Calculated properties

We ran r²SCAN on In1 Ni2 Sc8 in C2/m and found that its average Bader volume per Sc atom is 15.7 Å³, its average Bader volume per Ni atom is 34.6 Å³ and its average Bader volume per In atom is 43.9 Å³. When Ge1 Ir1 Zr1 in Pnma is calculated with r²SCAN, the average Bader volume per Zr atom is 13.6 Å³, the average Bader volume per Ir atom is 21.2 Å³ and the average Bader volume per Ge atom is 15.5 Å³. When Mg6Ga10Al in P-31m is calculated with r²SCAN, the average Bader volume per Mg atom is 6.5 Å³, the average Bader volume per Ga atom is 26.1 Å³ and the average Bader volume per Al atom is 19.5 Å³. We ran r²SCAN on Ga3 Li2 O8 V1 in P1 and found that its average Bader volume per Li atom is 3.3 Å³, its average Bader volume per Ga atom is 9.1 Å³, its average Bader volume per V atom is 7.5 Å³ and its average Bader volume per O atom is 17.4 Å³. When C6H10N18O4 in P21/c is calculated with r2SCAN+rVV10, the average Bader volume per C atom is 7.6 Å³, the average Bader volume per H atom is 2.7 Å³, the average Bader volume per O atom is 16.2 Å³ and the average Bader volume per N atom is 12.4 Å³. We ran r²SCAN on samarium stannate in Fd-3m and found that its average Bader volume per Sm atom is 15.2 Å³, its average Bader volume per Sn atom is 10.1 Å³ and its average Bader volume per O atom is 13.6 Å³. When Pt1 Sc3 Si3 in C2/m is calculated with r²SCAN, the average Bader volume per Sc atom is 11.5 Å³, the average Bader volume per Pt atom is 24.5 Å³ and the average Bader volume per Si atom is 21.3 Å³. When Rh2Al9 in P21/c is calculated with r²SCAN, the average Bader volume per Rh atom is 37.0 Å³ and the average Bader volume per Al atom is 11.3 Å³. When Ac2 Fe1 In1 O6 in C2/m is calculated with r2SCAN+U, the average Bader volume per Fe atom is 7.4 Å³, the average Bader volume per In atom is 10.8 Å³, the average Bader volume per Ac atom is 20.8 Å³ and the average Bader volume per O atom is 12.9 Å³. We ran r2SCAN+U on La2MgMnO6 in R-3 and found that its average Bader volume per La atom is 17.3 Å³, its average Bader volume per Mg atom is 4.3 Å³, its average Bader volume per Mn atom is 6.4 Å³ and its average Bader volume per O atom is 11.9 Å³. When Ag2 F2 Ge1 O2 in C2/m is calculated with r²SCAN, the average Bader volume per Ag atom is 16.9 Å³, the average Bader volume per Ge atom is 6.0 Å³, the average Bader volume per O atom is 11.4 Å³ and the average Bader volume per F atom is 11.2 Å³. When Mn3Cr(PO4)6 in R3 is calculated with r2SCAN+U, the average Bader volume per Mn atom is 6.5 Å³, the average Bader volume per Cr atom is 6.0 Å³, the average Bader volume per P atom is 2.8 Å³ and the average Bader volume per O atom is 14.6 Å³. We ran r²SCAN on B3 Co1 Ta1 in Cmcm and found that its average Bader volume per Ta atom is 10.8 Å³, its average Bader volume per Co atom is 9.5 Å³ and its average Bader volume per B atom is 7.6 Å³. We ran r²SCAN on Rh8 Sn1 Y3 in R3m and found that its average Bader volume per Y atom is 14.3 Å³, its average Bader volume per Rh atom is 18.2 Å³ and its average Bader volume per Sn atom is 19.8 Å³. When Ag3Sc3TiTe8 in R-3m is calculated with r2SCAN+rVV10, the average Bader volume per Ag atom is 20.3 Å³, the average Bader volume per Sc atom is 11.9 Å³, the average Bader volume per Ti atom is 11.4 Å³ and the average Bader volume per Te atom is 38.0 Å³. When Ag3 Hg1 O4 V1 in P1 is calculated with r2SCAN+U, the average Bader volume per Ag atom is 18.5 Å³, the average Bader volume per Hg atom is 21.4 Å³, the average Bader volume per V atom is 7.4 Å³ and the average Bader volume per O atom is 13.5 Å³.